{"formula": "Sr12(O2)13", "sg": "P-1", "xc": "DFT-r2SCAN", "volume [Å³/atom]": 15}
{"formula": "Sm2O3", "sg": "R-3", "xc": "DFT-HSE06", "remark": "4f levels left out", "calculated least direct gap [eV]": 5.43, "measured": "Sm2O3 (cubic, Ia-3): band gap = 5.0 eV"}
{"formula": "Fe6ZnGa", "sg": "R-3m", "xc": "DFT-r2SCAN", "density [g/cm³]": 8.00, "energy above competing phases [meV/atom]": 63, "cohesive energy [eV/atom]": 4.05, "states at Fermi level [per eV per atom]": 0.72}
{"formula": "Cs3Ni2AsO2(AsO4)2", "sg": "P1", "xc": "r2SCAN+U", "calculated least direct gap [eV]": 3.80}
{"formula": "KCoO2", "sg": "I-42d", "xc": "r2SCAN+U", "largest atomic moment [μB]": 2.74, "magnetisation [T]": 0.00, "lead of parallel spins over the best other order [meV per magnetic atom]": -305}
{"formula": "RbCu2As4", "sg": "Cmce", "xc": "r2SCAN+rVV10", "net moment [μB/atom]": 0.0}
{"formula": "LiSrCl3", "sg": "P63/m", "xc": "r2SCAN+rVV10", "volume [Å³/atom]": 21}
{"formula": "CsAc2CuSe4", "sg": "Cmcm", "xc": "r2SCAN+rVV10", "density [g/cm³]": 6.24, "energy above competing phases [meV/atom]": 10, "cohesive energy [eV/atom]": 4.75}
{"formula": "CuF3 (copper(III) fluoride)", "sg": "Im-3", "xc": "DFT-r2SCAN", "energy of formation [eV/atom]": -1.6}
{"formula": "TlCuHfSe3", "sg": "Cmcm", "xc": "DFT-HSE06", "net moment [μB/atom]": 0.0}
{"formula": "LaB3O6 (lanthanum metaborate)", "sg": "Cc", "case": "spin polarization neglected", "xc": "DFT-PBE", "density [g/cm³]": 4.58, "cohesive energy [eV/atom]": 6.88, "measured": "LaB3O6 (C2/c): density = 4.2 g/cm³ (single crystal, X-ray density, X-ray diffraction)"}
{"formula": "WRuB4", "sg": "P-6m2", "xc": "DFT-PBE", "volume [Å³/atom]": 9}
{"formula": "Fr4TlIBr4", "sg": "R3m", "xc": "DFT-r2SCAN", "calculated band gap [eV]": 4.0}
{"formula": "KY2AsTe2", "sg": "P-3m1", "xc": "DFT-PBE", "net moment [μB/atom]": 0.0}
{"formula": "LiVMoO4", "sg": "Imma", "xc": "DFT-r2SCAN", "volume [Å³/atom]": 10}
{"formula": "MnFe2O6", "sg": "P312", "xc": "r2SCAN+U", "largest atomic moment [μB]": 4.00, "magnetisation [T]": 0.14, "lead of parallel spins over the best other order [meV per magnetic atom]": -50.7}
{"formula": "AgMgScS3", "sg": "Imm2", "xc": "r2SCAN+rVV10", "calculated least direct gap [eV]": 1.33}
{"formula": "SbTe4SI3", "sg": "P21/m", "xc": "r2SCAN+D4", "energy of formation [eV/atom]": -0.2}
{"formula": "PtCd3Zn", "sg": "Cmme", "xc": "DFT-r2SCAN", "volume [Å³/atom]": 23}
{"formula": "FeIrO3", "sg": "R3c", "xc": "DFT-r2SCAN", "volume [Å³/atom]": 11}
{"formula": "Co2MnGe", "sg": "Fm-3m", "case": "transition: Curie", "xc": "PBE force theorem", "Curie-Weiss temperature by the force theorem [K]": 960, "magnon bandwidth by the force theorem [meV]": 637, "spin-wave stiffness by the force theorem [meV Å²]": 646, "measured": "Co2MnGe (Fm-3m): spin-wave stiffness = 380 meV Å² (film, 298 K, Brillouin light scattering)"}
{"formula": "AgCo2SeCl3", "sg": "P-4m2", "xc": "DFT-r2SCAN", "volume [Å³/atom]": 23}
{"formula": "cubic potassium hexabromoselenate", "sg": "Fm-3m", "xc": "DFT-PBE", "density [g/cm³]": 3.45, "energy above competing phases [meV/atom]": 8, "cohesive energy [eV/atom]": 2.30}
{"formula": "YB", "sg": "R-3m", "xc": "DFT-PBE", "energy of formation [eV/atom]": -0.4}